Simulation summary

| Formula | Symmetry | Case | Functional | Remark | Result |
|---|---|---|---|---|---|
| gas-phase abstraction Pt(CH3)3Cp + CH3 → Pt(CH2)(CH3)2Cp + CH4 | - | - | PW6B95-D3(BJ)//ωB97X-D3(BJ) | the same calculation in ωB97M-V missed its lab check on activation energies | activation enthalpy at 298 K relative to the separated reactants on the doublet surface 35.5 kJ mol⁻¹ |
| regular near-interface Si–Si bond in SiO2/Si0.5Ge0.5(001) (Si0.5Ge0.5 pseudomorphic to Si) | - | 1.5 Å into the Si0.5Ge0.5 from interface 1, at a site bonded to 1 Ge + 1 O + 2 Si | TASK | one site in one model; the same calculation in HSE06 missed its lab check | 0/-1 trap level above the Si0.5Ge0.5 valence band edge 0.63 eV |
| cubic ordered Ga0.75Al0.25P | P-43m | Rh substitutional on Al, ordered alloy | DFT-HSE06 | a charge may not be stable | highest stable defect charge state 2 e; lowest charge state that is stable -2 e |
| α-cristobalite SiO2(101) with 4.9 single silanols per nm², after adding 2.5 HF per nm² | - | one impact of a neutral 25 eV Ar atom, at normal incidence onto a 0 K slab, aimed 0.1 Å from the highest Si, flight line 0.65 Å from F (0.4 Å above the top) and 0.10 Å from Si (1.1 Å below the top), depth below the top host atom, heights above it negative | r2SCAN molecular dynamics | one trajectory, not a mean | nearest-neighbor distance dNN of the projectile at 1.2 fs 3.24 angstrom; nearest-neighbor distance dNN of the projectile at 7.1 fs 2.61 angstrom; nearest-neighbor distance dNN of the projectile at 13 fs 2.01 angstrom; nearest-neighbor distance dNN of the projectile at 20.4 fs 1.61 angstrom; nearest-neighbor distance dNN of the projectile at 30.8 fs 2.33 angstrom; nearest-neighbor distance dNN of the projectile at 43.4 fs 2.00 angstrom |
| zinc blende BeO with Mg on 50% of the cation sites | - | stress-free, one quasi-random Be24Mg24O48 cell | r2SCAN+rVV10 | - | volume per cation 18.18 Å³ |
| Si3N4 film on the Si(001) substrate | - | Si atom (bonded to 1 H at 1.48 Å, 2 N at 1.73 to 1.75 Å and 1 Si at 2.41 Å; bonded to the added H; 0.2 Å into the amorphous Si3N4 from the interface) at interstitial H (charge -1; 0.8 Å into the Si from the interface) in a stack | HSE06 ΔSCF | atoms' shifts narrowly missed their lab check; one small model of the interface; the frozen core made Si's shifts 12% too large in test molecules | Si 2p BE shift vs. the same atom without the defect -1.27 eV |
| bare wurtzite ZnO(10-10) | - | ordered monolayer of the carboxylic acid C12H22O2 (R-COOH → RCOO* + H*, R = undec-10-enyl, H* on a surface anion), 3.98 molecules per nm², 2 per cell | r2SCAN+rVV10 on rev-vdW-DF2 geometries | not checked against measurements | grafting energy per molecule from the vapour onto the ungrafted surface (favourable when negative) -3.05 eV |
| OH-terminated amorphous HfO2 (6.7 OH nm⁻²) | - | Si atom (in C2H6ClSi; bonded to 2 C and Cl, and to O of the surface) of reacted SiMe2Cl2 (split into C2H6ClSi (on O) and Cl (on Hf)), adsorbate coverage of 0.84 per nm² | r2SCAN ΔSCF on r2SCAN+rVV10 geometries | its lab check passed, but had no case like this; one small patch, and a learned potential made the glass; other products may be lower | BE(Si 2p3/2) relative to E_vac of the surface prior to adsorption (single-line experimental calibration) 106.17 eV |
| V_O near the a-Al2O3/β-Ga2O3(-201) interface | - | 1.1 Å from interface 1 on the β-Ga2O3 side, 3-fold Ga-coordinated site | DFT-r2SCAN | one site in one model; a metastable level in HSE06; not converged with the cell's size; the same calculation in HSE06 missed its lab check | defect transition energy (+2/+1) measured upward from the top of the β-Ga2O3 valence band 1.73 eV |
| O2* splitting into 2 O* on Rh(211) precovered with 1.7 MeCp per nm² | - | supercell area of 1.78 nm² | harmonic transition-state theory on RPBE//rev-vdW-DF2 | the layer has a lower arrangement that the search missed; counts from the reactant's rearranged layer; the top may be too high, as its layer is in a higher form than the reactant's; any barrier to entering the layer is left out | decadic logarithm of the reactive sticking coefficient at 300 °C in the absence of blocking by the layer 0.0 |
| the reaction AlH(CH3)2* → Al(CH3)2* + H* on Al/Ni-terminated NiAl(110) precovered with 2.4 (Cp) per nm² | - | 1.64 nm² cell | rev-vdW-DF2 | this method missed its lab check on clean surfaces' barriers; the layer rearranges into a higher form than its reference, and a lower one may exist; the search may have missed a lower arrangement of the layer; the clean surface's cell may differ in width | ΔΔE_TS (covered − clean, each vs. gas phase) 0.12 eV |
| gaseous MoCp(NH2)2 | - | name: diamido(cyclopentadienyl)molybdenum | G0W0@ωB97X-D3(BJ)//ωB97X-D3(BJ) | not checked against measurements; a ground state's spin is unsure | binding energy of occupied level 7, counted from the highest, with levels of like energy grouped 9.1 eV; binding energy of occupied level 8, counted from the highest, with levels of like energy grouped 9.4 eV; binding energy of occupied level 9, counted from the highest, with levels of like energy grouped 9.6 eV; binding energy of occupied level 10, counted from the highest, with levels of like energy grouped 9.7 eV; binding energy of occupied level 11, counted from the highest, with levels of like energy grouped 10.1 eV; binding energy of occupied level 12, counted from the highest, with levels of like energy grouped 11.8 eV |
| tetragonal (P42/nmc) HfO2 co-doped with 6.25 at.% Mg and 12.5 at.% Nb (cation basis) | - | fully relaxed, single Hf26Nb4Mg2O64 SQS | DFT-PBEsol | the same calculation in r2SCAN+rVV10 missed its lab check; the tetragonal cell is distorted, and is tetragonal only on average | relative energy with respect to the ferroelectric Pca2_1 phase 49.4 meV per formula unit |
| clean C54-TiSi2(001) | - | Sn atom (in Cl2Sn; bonded to 2 Cl, and to 2 Si and 2 Ti of the surface) of reacted SnCl4 (split into Cl2Sn (on Si and Ti) and 2 × Cl (on Ti)), adsorbate coverage of 0.64 per nm² | PBEsol ΔSCF on r2SCAN+rVV10 geometries | its lab check passed, but had no case like this; the thin slab distorts; the surface is metastable, as it has a lower form; its calibration, in a metal, may not carry over; other products may be lower | binding energy of the Sn 3d5/2 photoemission line (zero at the Fermi level, calibrated using one measured line) 485.25 eV |
| cubic molybdenum | Im-3m | freestanding 2.9-nm-thick (110)-oriented thin film, 13-atomic-layer slab, ordered F adsorption on the top side at a coverage of 7.1 × 10¹⁴ atoms/cm² | PBEsol on rescaled r2SCAN geometries | - | density of states at the Fermi energy per conductor atom 0.645 states/(eV atom) |
| amorphous SnO2 with one added Ni atom | - | in charge state +3, mean value across supercells | DFT-r2SCAN | not checked against measurements; a learned potential made the glass; a saddle is unconfirmed; a lower path may be missing | energy barrier to migrate 10 Å from the most stable site 3.18 eV |